Calculated properties

crystal & space group & method & result \\
\hline
monoclinic Ga2Ru2Ca2C & #12 & DFT (r2SCAN) & elastic stiffness constant C44 50.9 GPa; elastic stiffness constant C55 44.1 GPa; elastic stiffness constant C66 47.4 GPa; elastic stiffness constant C15 14.1 GPa; elastic stiffness constant C25 11.7 GPa; elastic stiffness constant C35 -9.6 GPa \\
tetragonal Pt4Ta3 & #139 & DFT (r2SCAN) & elastic stiffness constant C11 323 GPa; elastic stiffness constant C12 263 GPa; elastic stiffness constant C13 188 GPa; elastic stiffness constant C33 400 GPa; elastic stiffness constant C44 120 GPa; elastic stiffness constant C66 162 GPa \\
orthorhombic In2Au9Sr3 & #71 & DFT (r2SCAN) & elastic stiffness constant C44 21.8 GPa; elastic stiffness constant C55 9.8 GPa; elastic stiffness constant C66 23.6 GPa \\
paraelectric Sn2P2S6 & - & DFT (r2SCAN) & elastic stiffness constant C44 20.2 GPa; elastic stiffness constant C55 16.6 GPa; elastic stiffness constant C66 13.3 GPa; elastic stiffness constant C15 -2.6 GPa; elastic stiffness constant C25 1.2 GPa; elastic stiffness constant C35 2.2 GPa \\
triclinic Nb10Ba9O30 & #2 & DFT (r2SCAN) & elastic stiffness constant C24 -0.1 GPa; elastic stiffness constant C25 -0.1 GPa; elastic stiffness constant C26 -16.5 GPa; elastic stiffness constant C34 -0.2 GPa; elastic stiffness constant C35 -0.2 GPa; elastic stiffness constant C36 -0.1 GPa \\
cubic Mg3Dy & #225 & DFT (r2SCAN) & elastic stiffness constant C11 63.0 GPa; elastic stiffness constant C12 33.2 GPa; elastic stiffness constant C44 46.8 GPa \\
orthorhombic VLiRb2S4 & #70 & r2SCAN+rVV10 & elastic stiffness constant C11 49.7 GPa; elastic stiffness constant C12 9.8 GPa; elastic stiffness constant C13 8.3 GPa; elastic stiffness constant C22 26.6 GPa; elastic stiffness constant C23 12.5 GPa; elastic stiffness constant C33 32.6 GPa \\
orthorhombic Al2Zn9Y3 & #71 & DFT (r2SCAN) & elastic stiffness constant C11 173 GPa; elastic stiffness constant C12 66.7 GPa; elastic stiffness constant C13 30.6 GPa; elastic stiffness constant C22 105 GPa; elastic stiffness constant C23 65.7 GPa; elastic stiffness constant C33 162 GPa \\